monoclinic Na₂ScSbS₄ (P2/m) was studied in GGA-PBEsol, where its volume equals 21.0 Å³ per atom.
A neutral vacant Rb site in tetragonal RbMg₄Sb₃ (P4/mmm) (vs. pure elements, 32 atoms/cell) was studied in PBEsol+D3(BJ) (remark: doubtful: it includes the strain energy of another functional's geometry), where its defect formation energy equals 3.11 eV.
tetragonal Y₅Pd₄Ga (P4/mmm) was studied in PET-OMat-S (machine-learned potential) (remark: without LO-TO splitting), where its top optical phonon equals 175 cm⁻¹.
Within r2SCAN meta-GGA, a (11-20) slab of trigonal RbSnInCl₆ (P312) (3.5-Å-thick slab) is found to have a surface energy of 0.14 J/m².
A (11-20) film of PtPdNi2 (about 8 Å thick, with Zn for the outermost Pd) was studied in BEEF-vdW, where its density of states within about 0.2 eV of the Fermi level equals 1.306 states/eV per atom, its spin polarisation near the Fermi level equals -66.83 % and its largest spin moment on one atom equals 0.786 μB.
Ta incorporated on the Ti sublattice in tetragonal TiNb₂Mo₅ (I4/mmm) (1-in-4 replacement) was studied in DFT-LDA, where its density of states within about 0.4 eV of the Fermi level equals 0.733 states/eV per atom.
I substituting for S in PtS (P42/m) (1 in 16) was studied in r2SCAN meta-GGA, where its calculated widest gap near the Fermi level equals 0.384 eV and its calculated gap between filled and empty levels equals 0.000 eV. As measured, PtS (tetragonal, B17, P42/mmc) has a band gap of 0.64 eV (polycrystal, thermal gap, p-type).
A (11-20) slab of rhombohedral Pb₃SnS₃Se (R3m) (10.4-Å-thick slab) was studied in HSE06 hybrid DFT (remark: doubtful: the cell's symmetry or starting geometry may have kept it from a lower structure), where its calculated smallest direct gap equals 1.322 eV.
Hf5C4N (C2/m) was studied in r2SCAN meta-GGA, where its lattice constant a equals 5.653 Å, its lattice constant b equals 16.35 Å and its lattice constant c equals 3.269 Å.
A (1 1 0) slab of tetragonal Pd₄Cu₅ (I4/mmm) (11.3-Å-thick slab) was studied in HSE06 hybrid DFT, where its calculated band gap equals 0.00 eV.
A (1 0 0) slab of tetragonal BaZn₂InSn (P4/nmm) (7.0-Å-thick slab) was studied in r2SCAN meta-GGA, where its density of states within about 0.2 eV of the Fermi level equals 0.455 states/eV per atom.
Within GGA-PBEsol, Sn8Si4Ge11N (Amm2) is found to have a density of states within about 0.4 eV of the Fermi level of 0.235 states/eV per atom.
orthorhombic NiCu₅Al₂ (Fddd) was studied in r2SCAN+SOC, where its density of states within about 0.4 eV of the Fermi level equals 0.360 states/eV per atom.
A (1 0 0) slab of tetragonal Sn₃Ge₂Si (I-4m2) (H-terminated 4.3 Å slab) was studied in r2SCAN+D3(BJ), where its ionization potential equals 5.01 eV.
A (1 0 0) slab of orthorhombic Cu₅In (Cmmm) (7.6-Å-thick slab) was studied in vdW-DF-C09, where its calculated band gap equals 0.00 eV.
Within HSE06 hybrid DFT, SrSnSeS (Cm) is found to have a mean distance from S to its 6 nearest neighbours of 3.039 Å and a mean distance from Se to its 6 nearest neighbours of 3.079 Å.
Within r2SCAN meta-GGA, InAl3P2Sb2 (R3m) is found to have a hole mass (harmonic mean over directions) of 0.250 m_e.
A neutral vacant N site in trigonal Ti₆N₂O (P-31m) (27-atom simulation cell) was studied in r2SCAN meta-GGA, where its density of states within about 0.4 eV of the Fermi level equals 0.640 states/eV per atom.
Within rVV10, a sheet of Ta2S (P4/nmm) (1 layer) is found to have a density of states within about 0.2 eV of the Fermi level of 0.738 states/eV per atom.
rhombohedral In₃GaAsSb₃ (R3m) was studied in GGA-PBEsol, where its shear modulus (Hill average) equals 22.82 GPa, its Young's modulus (Hill average) equals 58.92 GPa, its elastic constant C11 equals 80.13 GPa, its elastic constant C12 equals 32.18 GPa, its elastic constant C13 equals 27.23 GPa and its elastic constant C33 equals 89.37 GPa.
Within r2SCAN meta-GGA, a (10-11) slab of rhombohedral IrCo (R-3m) (9.1-Å-thick slab) (remark: doubtful: the cells may differ in a second way, such as a distortion that only some of them made, so their differences needn't come from the stated change) is found to have a density of states within about 0.2 eV of the Fermi level of 0.914 states/eV per atom, a spin polarisation near the Fermi level of -16.80 % and a largest spin moment on one atom of 2.181 μB.
hexagonal Ba₂Ag₃HgGa₆ (P-6m2) was studied in r2SCAN-L, where its density of states within about 0.4 eV of the Fermi level equals 0.362 states/eV per atom.
Within GGA-PBEsol, a (110) film of CaYPt₂ (~10 Å thick, indexed on the ordered crystal's axes, outermost Ca replaced by Ba) is found to have a density of states within about 0.2 eV of the Fermi level of 0.482 states/eV per atom.
Within DFT-LDA, a (1 1 0) slab of cubic LaYNiCu (F-43m) (9.8-Å-thick slab) is found to have a work function of 3.05 eV.